formula & space group & case & functional & remark & result \\
\hline
BeHgSe₂ & I-42d, no. 122 & (110)-oriented surface & HSE06, as a correction to r²SCAN+rVV10 & - & HSE06-calculated ionization energy (IE) 6.05 eV; HSE06 electron affinity 4.15 eV \\
CdBa₂As₂ & Cmc2₁, no. 36 & (130)-oriented surface & HSE06, as a correction to r²SCAN+rVV10 & - & HSE06-calculated ionization energy (IE) 3.07 eV; electron affinity χ of the lowest-energy surface calculated with HSE06 1.89 eV \\
V₄SrO₁₀ & P-1, no. 2 & (001)-oriented surface & HSE06, as a correction to r²SCAN+rVV10 & - & HSE06-calculated ionization energy (IE) 6.45 eV; electron affinity χ of the lowest-energy surface calculated with HSE06 4.44 eV \\
BiK₃O₃ & I-43m, no. 217 & (100)-oriented surface & HSE06, as a correction to r²SCAN+rVV10 & - & HSE06-calculated ionization energy (IE) 4.23 eV; HSE06 electron affinity 0.16 eV \\
Pr2Te4O11 & C2/c & (101) surface, against: InP & HSE06, as a correction to r²SCAN & 4f levels left out & HSE06-calculated ionization energy (IE) 6.31 eV; HSE06 electron affinity 1.54 eV \\
Cd₂HgMgS₄ & I-42m, no. 121 & (110)-oriented surface & HSE06, as a correction to r²SCAN+rVV10 & - & HSE06-calculated ionization energy (IE) 6.69 eV; electron affinity χ of the lowest-energy surface calculated with HSE06 4.40 eV \\
VNa₂O₃ & Pnma, no. 62 & (011)-oriented surface & HSE06, as a correction to r²SCAN+rVV10 & - & HSE06-calculated ionization energy (IE) 3.42 eV; electron affinity χ of the lowest-energy surface calculated with HSE06 -0.22 eV \\
CrLiGeO₄ & P4₃22, no. 95 & (110)-oriented surface & HSE06, as a correction to r²SCAN+U+rVV10 & - & HSE06-calculated ionization energy (IE) 6.96 eV; electron affinity χ of the lowest-energy surface calculated with HSE06 1.70 eV \\